Computed values

RPBE//rev-vdW-DF2 gives the reaction SiI3OCH(CH2N(CH3)2)(CH3)* → dmap* + SiI3* on Ni/Si-terminated NiSi(111) (dmap: 1-dimethylamino-2-propoxide) (remark: not checked against measurements) an energy change of the surface reaction, each species adsorbed on its own of -0.90 eV. HSE06-D3(BJ)//r2SCAN+rVV10 gives the etch step F2(g) → F (on a further Si and a further Si) + F (on the site's own Si), with the surface's Si-Si parted (the first reaction of F2 near the Si-Ge dimer bond of (*Ge)2(*GeH)SiH; Ge in place of three of the site's Si neighbours) on dimer-reconstructed Si(100)-(2×1) surface with each dimer atom capped by one H (1.18 nm² slab cell) (remark: not checked against measurements) a ΔE from the separated reactants to the product of -5.87 eV. ωB97M-V//r2SCAN+rVV10 predicts that the reaction O-H* + APTES → O-Si(OEt)2(C3H8N)* + EtOH (APTES = (3-aminopropyl)triethoxysilane) on a-SiO$_2$ (4.1 OH/nm²) (in-plane cell area 1.45 nm²) (remark: not checked against measurements; one patch of a glass that a learned potential made; the slab has a lower form) has an E(adsorbed products) − E(separated reactants) of -1.32 eV, a ΔE, separated reactants → separated products of -1.05 eV, a reaction energy including product desorption, relative to the separated reactants, with the surface annealed of -1.17 eV and a product desorption energy of 0.27 eV. rev-vdW-DF2//r2SCAN+rVV10 predicts that the reaction Te (adatom) + Si (top layer) → Te (top layer) + Si (adatom) (an adatom's exchange into the top layer) on clean Si(001)-(2×1) surface, ε$_{xx}$ = ε$_{yy}$ = −3.0% (in-plane supercell area 2.22 nm²) (remark: not checked against measurements) has an energy change of the reaction of 0.80 eV and an energy of reaction to the product, lowest-energy site found of 0.24 eV. RPBE//rev-vdW-DF2 predicts that the Al(CH$_3$)$_3$Cl* + CoCl* → Al(CH$_3$)$_2$Cl* + Co(CH$_3$)Cl* step on the (110) surface of CoAl with mixed Al/Co termination (remark: this method puts whole depositions too far uphill; the program warned about an electronic state) has an energy change of the surface reaction, each species adsorbed on its own of -0.03 eV. ωB97M-V//r2SCAN+rVV10 predicts that the reaction SiH2I2 → SiH2I* + I* on a-Si$_3$N$_4$ surface bearing 4.3 NH$_2$ groups and 4.3 NH groups per nm² (in-plane cell area 1.16 nm²) (remark: not checked against measurements; its edge-sharing tetrahedra may be unusually reactive; one patch of a glass that a learned potential made; the slab has a lower form) has an E(adsorbed products) − E(separated reactants) of -1.07 eV. RPBE//rev-vdW-DF2 gives the reaction HN(CH3)2* → N(CH3)2* + H* on Rh(111) (remark: not checked against measurements) an energy change of the surface reaction, each species adsorbed on its own of 0.37 eV. optB88-vdW//r2SCAN+rVV10 predicts that the reaction O-H* + HfCp(NMe2)3 → O-Hf(C5H5)(NMe2)2* + HNMe2 (HfCp(NMe2)3 = (cyclopentadienyl)tris(dimethylamido)hafnium) at a full inhibitor layer of 3-hexyne (bound by hexyne + H* → C6H11*; 2.5 per nm²) on a-HfO$_2$ (6.7 OH/nm²) (in-plane cell area 1.19 nm²) (remark: not checked against measurements; a surface atom is drawn up, over an unknown barrier; one patch of a glass that a learned potential made) has an E(adsorbed products) − E(separated reactants) of 0.21 eV and a ΔE, separated reactants → separated products of -0.16 eV. RPBE//r2SCAN+rVV10 gives the reaction phenol → OPh* + H* (by O-H scission) on clean (111) facet of Cu (in-plane cell area 0.88 nm²) (remark: not checked against measurements) an E(adsorbed products) − E(separated reactants) of 1.27 eV. RPBE//rev-vdW-DF2 gives the reaction Ir(CH2CHCHCH2)* + O* → Ir* + CH2CHCHCH2O* on Ir(211) (remark: this method puts whole depositions too far uphill) an energy change of the surface reaction, each species adsorbed on its own of 0.75 eV. r2SCAN+rVV10 predicts that the reaction CH2* → CH* + H* (decomposition of an adsorbed fragment; the group's H moves to a surface Si atom that is two bonds from its site) bridging the two atoms of one dimer (Si and Si) on otherwise clean Si$_{0.5}$Ge$_{0.5}$(001)-(2×1) coherently strained to Si (−2.0% strain) (in-plane supercell area 2.36 nm²) (remark: not checked against measurements; one random arrangement of the alloy) has an energy change of the reaction of 0.39 eV and an energy of reaction to the product, lowest-energy site found of 0.25 eV. RPBE//rev-vdW-DF2 predicts that the reaction H2* + Cl* → HCl* + H* on Al/Ir-terminated IrAl(110) (remark: not checked against measurements) has an energy change of the surface reaction, each species adsorbed on its own of 0.04 eV. RPBE//rev-vdW-DF2 gives the reaction Ru(chd)(CO)3* → Ru(chd)(CO)2* + CO* on Al-terminated RuAl(100) (chd: 1,3-cyclohexadiene) (remark: this method puts whole depositions too far uphill; an adsorbed state has a lower form, perhaps behind a barrier) an energy change of the surface reaction, each species adsorbed on its own of -1.41 eV. optB88-vdW//rev-vdW-DF2 gives the reaction cymene* + O* → cyclo[C(C(CH3)2)CHCHC(CH3)CHCH]* + OH* on Ru(10-11) (cymene: p-cymene) (remark: not checked against measurements) an energy change of the surface reaction, each species adsorbed on its own of 0.05 eV. optB88-vdW//rev-vdW-DF2 gives the reaction CH4* → CH3* + H* on Al-terminated γ-TiAl(110) (remark: not checked against measurements) an energy change of the surface reaction, each species adsorbed on its own of 0.12 eV. optB88-vdW//r2SCAN+rVV10 predicts that the reaction SiMe3(NMe2) → SiMe3* + NMe2* (with further changes of bonds; SiMe3(NMe2) = (dimethylamino)trimethylsilane) on Co(0001), with a full layer of H in fcc hollows (0.84 nm² cell) (remark: not checked against measurements; a product has no bond to the surface, and might desorb; other bonds change too) has an E(adsorbed products) − E(separated reactants) of 1.13 eV.